DFT results

H-covered Si(001)-2×1 with unrebonded SB steps, reaction SiCl2(g) + H* → SiHCl2* (insertion in a surface bond) at a surface Si atom at a step's edge, 4.73 nm² cell by HSE06-D3(BJ)//r2SCAN+rVV10 (remark: not checked against measurements) => activation energy with respect to the adsorbed reactant 0.52 eV, TS energy vs. separated reactants -0.16 eV, activation energy of the reverse reaction 1.75 eV, effective energy barrier (largest climb from any state to any later state on the path) 0.52 eV
SiO$_2$(101) (α-cristobalite, 4.9 single silanols/nm²), reaction O-H* + SiH3(NMe2) → O-SiH3* + HNMe2 (first ligand exchange), 1.63 nm² cell by HSE06-D3(BJ)//r2SCAN+rVV10 with a CCSD(T) cluster correction (remark: r2SCAN+rVV10 missed its lab check on barriers) => ΔE‡ relative to the adsorbed reactants 0.33 eV, energy of the transition state with respect to the infinitely separated reactants -0.40 eV, E$_a$,rev (from adsorbed products) 1.04 eV, effective barrier with desorption included (largest climb from any state to a later one along the reaction path) 0.72 eV